Simulation summary

When Cu3Pt (Pm-3m) is calculated with r2SCAN, the density of states within about 0.4 eV of the Fermi energy is 0.436 states/eV per atom and the maximum zone-centre vibrational frequency of the computational cell is 248.6 cm^-1.
We ran PBEsol on orthorhombic PbSi$_{7}$C$_{2}$Ge$_{6}$ (No. 44) (+1.6% uniaxial strain along [001], other dimensions held) and found that its density of states within about 0.4 eV of the Fermi energy is 0.245 states/eV per atom, its energy difference ΔE with respect to the unstrained lattice is 1.740 meV/atom and its σ (uniaxial, tension positive) is 1.835 GPa.
When Al4CoNi (P2/m) is calculated with LAK, the density of states within about 0.4 eV of the Fermi energy is 0.260 states/eV per atom.
When Cu3Ge (Pm-3m) is calculated with WC, the density of states within about 0.4 eV of the Fermi energy is 0.313 states/eV per atom.
We ran r2SCAN on tetragonal Sc$_{4}$Bi$_{3}$SbSe$_{4}$ (No. 107) and found that its density of states within about 0.4 eV of the Fermi energy is 0.471 states/eV per atom, its maximum zone-centre vibrational frequency of the computational cell is 231.3 cm^-1 and its ΔH$_{mix}$ relative to ScSbSe (P4/nmm) and ScBiSe (P4/nmm) is 2.240 meV/atom.
We ran r2SCAN+D3(BJ)-ATM on Ca2ScWO6 (C2/m) and found that its density of states within about 0.4 eV of the Fermi energy is 0.372 states/eV per atom.
When TaCr2 (I41/amd) is calculated with HSE12s (remark: doubtful: this method may have relaxed the cell to another structure than the given one), the density of states within about 0.4 eV of the Fermi energy is 0.600 states/eV per atom.
We ran HSE06 on orthorhombic W$_{2}$IrRh$_{5}$ (No. 38) and found that its density of states within about 0.4 eV of the Fermi energy is 0.521 states/eV per atom, its maximum zone-centre vibrational frequency of the computational cell is 253.9 cm^-1 and its ΔH$_{mix}$ relative to WIr$_{3}$ (P63/mmc) and WRh$_{3}$ (P63/mmc) is -4.265 meV/atom.
We ran optB86b-vdW on tetragonal Y$_{3}$Ag (No. 123) and found that its density of states within about 0.4 eV of the Fermi energy is 1.371 states/eV per atom.
We ran MS1 on ReO3 (P6322) and found that its density of states within about 0.4 eV of the Fermi energy is 0.266 states/eV per atom and its relative total energy (Pm-3m phase taken as zero) is 86.85 meV/atom.
We ran PBEsol on TaWNi (Ima2) and found that its density of states within about 0.4 eV of the Fermi energy is 0.838 states/eV per atom, its Voigt–Reuss–Hill shear modulus is 135.2 GPa, its Hill Young's modulus E$_{H}$ is 347.9 GPa, its maximum zone-centre vibrational frequency of the computational cell is 359.4 cm^-1, its ΔH$_{mix}$ relative to W$_{2}$Ni (I4/mcm) and Ta$_{2}$Ni (I4/mcm) is -17.23 meV/atom and its VRH Poisson's ratio is 0.287.
We ran r2SCAN on trigonal Ti$_{3}$Nb$_{3}$Al$_{2}$C$_{4}$ (No. 164) and found that its density of states within about 0.4 eV of the Fermi energy is 0.299 states/eV per atom.
We ran HSE06 on monoclinic La$_{4}$Ga$_{3}$Si$_{5}$ (No. 8) and found that its density of states within about 0.4 eV of the Fermi energy is 0.350 states/eV per atom.
When tetragonal ZrAg$_{4}$ (No. 87) is calculated with rVV10, the density of states within about 0.4 eV of the Fermi energy is 0.510 states/eV per atom.
We ran MS-B86bl on monoclinic InTaSe$_{4}$ (No. 13) and found that its density of states within about 0.4 eV of the Fermi energy is 0.179 states/eV per atom.
We ran SG4 on tetragonal Ca$_{8}$AgPd$_{3}$ (No. 89) and found that its density of states within about 0.4 eV of the Fermi energy is 0.679 states/eV per atom.
We ran r2SCAN on tetragonal La$_{6}$InAgZn$_{4}$ (No. 139) and found that its density of states within about 0.4 eV of the Fermi energy is 0.909 states/eV per atom.
When tetragonal ordered In$_{2.5}$Ga$_{0.5}$S$_{4}$ (No. 82) (-1% uniaxial strain along [110]) is calculated with HSE06, the density of states within about 0.4 eV of the Fermi energy is 0.225 states/eV per atom, the energy difference ΔE with respect to the unstrained lattice is 0.549 meV/atom and the σ (uniaxial, tension positive) is -0.724 GPa.
When hexagonal TaSi$_{2}$C$_{3}$ (No. 186) is calculated with LDA, the density of states within about 0.4 eV of the Fermi energy is 0.288 states/eV per atom.
When cubic CuS (No. 225) is calculated with HISS, the density of states within about 0.4 eV of the Fermi energy is 0.428 states/eV per atom and the maximum zone-centre vibrational frequency of the computational cell is 289.2 cm^-1.
We ran PBEsol on monoclinic ordered NbAs$_{0.25}$P$_{0.75}$ (No. 8) and found that its density of states within about 0.4 eV of the Fermi energy is 0.265 states/eV per atom, its Voigt–Reuss–Hill shear modulus is 111.4 GPa, its Hill Young's modulus E$_{H}$ is 280.9 GPa, its VRH Poisson's ratio is 0.261, its polycrystalline P-wave velocity is 7.005 km s⁻¹ and its transverse sound velocity v$_{t}$ of the polycrystalline aggregate is 3.982 km s⁻¹.
We ran PBEsol on trigonal Al$_{3}$N$_{2}$As (No. 156) and found that its density of states within about 0.4 eV of the Fermi energy is 0.181 states/eV per atom.
When tetragonal TaF$_{4}$ (No. 139) is calculated with MS0, the density of states within about 0.4 eV of the Fermi energy is 0.516 states/eV per atom.
We ran r2SCAN on orthorhombic BaMg$_{2}$Cu$_{2}$ (No. 69) and found that its density of states within about 0.4 eV of the Fermi energy is 0.539 states/eV per atom.